First-principles data

Within r²SCAN, HfVW$_2$O$_{10}$ [Cm] (remark: doubtful: the cell and its end members may not have kept one structure) is found to have an energy of mixing ΔE$_{mix}$ (reference states: VWO$_5$ and HfWO$_5$, both in space group Cm) of 12.40 meV per atom.
MnGa$_4$ [R-3m] was studied in PBEsol+DMFT, where its largest lasting magnetic moment of any d shell in the paramagnetic regime equals 0.665 μB and its largest unscreened (instantaneous) d-shell local moment equals 1.989 μB.
Within r²SCAN, an isolated sheet of WReSe$_4$ is found to have an enthalpy of formation of -0.36 eV/atom.
Within GAM, a neutral Ni-on-Zr antisite in Zr4NiGa [I422] (24-atom cell) is found to have a density of states within about 0.4 eV of the Fermi energy of 1.143 states/eV per atom.
The (110) surface of NiCu$_2$Zn$_3$ [P4/mmm] (d$_{slab}$ = 7.5 Å) was studied in r²SCAN, where its mean distance to the closest neighbouring atom equals 2.489 Å, its distance between the top and bottom atomic planes of the slab equals 5.764 Å and its separation of the closest pair of atoms equals 2.406 Å.
Au substituting for Pt (Au$_{\mathrm{Pt}}$) in Cs$_3$PtH$_5$ [P4/mbm] (1 of 4 replaced) was studied in HSE, where its calculated largest spacing between adjacent energy levels near the Fermi level equals 2.311 eV, its calculated HOMO-LUMO energy gap ΔE$_{HL}$ equals 0.420 eV, its net spin magnetic moment per cell equals 1 μB and its maximum local spin moment equals 0.066 μB.
The (001) surface of BaSiSe$_3$ [C2/m] (d$_{slab}$ = 5.3 Å) was studied in HSE, where its calculated E$_g$ equals 3.57 eV.
A neutral vacant Cu site (Va$_{\mathrm{Cu}}$) in CuZnBi [F-43m] (24-atom supercell, referenced to the pure elements) was studied in GGA-PBEsol (remark: doubtful), where its defect formation energy equals -0.24 eV.
A neutral vacant Ru site (Va$_{\mathrm{Ru}}$) in ZrRuAu$_2$ [P4/mmm] (supercell of 32 atoms) was studied in r²SCAN (remark: doubtful), where its density of states within about 0.4 eV of the Fermi energy equals 0.415 states/eV per atom.
A slab cut parallel to the (11-20) plane of ordered Sc$_2$In$_{0.5}$Al$_{0.5}$ (thickness: approx. 7 Å) was studied in LDA, where its work function φ equals 4.03 eV.
Within rMS-RPBEl, AuY₅Te₄ [I4/m, tetragonal] is found to have a density of states within about 0.2 eV of the Fermi energy of 0.347 states/eV per atom.
Within GGA-PBEsol, the (11-20) surface of CaAuAs [P-6m2] (d$_{slab}$ = 10.8 Å) is found to have a density of states within about 0.2 eV of the Fermi energy of 0.317 states/eV per atom.
CdIn$_4$Sb$_4$S [R3m] was studied in r2SCAN+D3(BJ)-ATM, where its enthalpy of formation equals -0.30 eV/atom.
Within r²SCAN, a neutral N vacancy (next to 3 Ga, 1 Sc and 2 Y) in YScGa2N4 [P2/m] (32-atom cell) is found to have an average displacement of first-nearest-neighbor atoms away from the defect site of 0.009 Å and a maximum atomic displacement in the host lattice of 0.474 Å.
Se substituting for Cl (Se$_{\mathrm{Cl}}$) in Rb$_2$GeCl$_4$Br$_2$ [I4/mmm] (1 of 16 replaced) was studied in r2SCAN+rVV10, where its substitution energy equals 2.57 eV.
CuAuAg$_3$ [C2/c] was studied in GGA-PBEsol, where its cell volume per atom equals 15.7 A^3/atom.